transition-state theory on HSE06-D3(BJ)//r²SCAN+rVV10 run on α-cristobalite SiO2(101) with 4.9 single silanols per nm², etch step (*O)SiF3 + COF2(g) → *OCOF + SiF4(g) (COF2 breaking the last Si-O back bond; once the site has reacted with 2 HF), 1.63 nm² cell (remark: r2SCAN+rVV10 missed its lab check on barriers) finished: common logarithm of the rate in s⁻¹ per empty site for crossing the barrier from the gas at 1 Torr and 25 °C = -41.0, common logarithm of the rate in s⁻¹ per empty site for crossing the barrier from the gas at 1 Torr and 250 °C = -24.1, common logarithm of the rate in s⁻¹ per empty site for crossing the barrier from the gas at 1 Torr and 600 °C = -14.8, log10 k (k in s⁻¹, reaction from the adsorbed state, 25 °C) = -34.9, log10 k (k in s⁻¹, reaction from the adsorbed state, 250 °C) = -16.1, log10 k (k in s⁻¹, reaction from the adsorbed state, 600 °C) = -6.1
transition-state theory on RPBE//r²SCAN+rVV10 run on hydrogen-terminated silicon (111) with one Si-H bond per top-layer atom, etch step (*Si)GeF3 + HCl(g) → *SiH + GeClF3(g) (HCl breaking the last Ge-Si back bond), 1.15 nm² surface cell (remark: r2SCAN+rVV10 missed its lab check on barriers; a lower path may exist) finished: common logarithm of the rate in s⁻¹ per empty site for crossing the barrier from the gas at 1 Torr and 25 °C = -34.3, common logarithm of the rate in s⁻¹ per empty site for crossing the barrier from the gas at 1 Torr and 250 °C = -18.5, common logarithm of the rate in s⁻¹ per empty site for crossing the barrier from the gas at 1 Torr and 600 °C = -9.9
transition-state theory on HSE06-D3(BJ)//r²SCAN+rVV10 run on Si0.5Ge0.5(100)-2×1 capped with one Cl per dimer atom, etch step (*Ge)(*Si)SiCl2 + HCl(g) → (*Si)SiCl3 + *GeH (HCl breaking the Si-Ge back bond; once the site has reacted with 1 Cl2), 1.22 nm² surface cell (remark: r2SCAN+rVV10 missed its lab check on barriers; a lower path may exist; includes the strain of a crowded layer; one random arrangement of the alloy) finished: log10 of the pseudo-first-order rate constant in s⁻¹ per free site, from the gas at 1 Torr and 25 °C = -24.8, log10 of the pseudo-first-order rate constant in s⁻¹ per free site, from the gas at 1 Torr and 250 °C = -13.2, log10 of the pseudo-first-order rate constant in s⁻¹ per free site, from the gas at 1 Torr and 600 °C = -6.9, log10 of the surface reaction rate constant in s⁻¹ at 25 °C, from the adsorbed state = -18.6, log10 of the surface reaction rate constant in s⁻¹ at 250 °C, from the adsorbed state = -6.0